Calculated properties

## HfAuIn (space group F-43m, no. 216)
r2SCAN results
total magnetic moment per atom: 0.00 Bohr magnetons per atom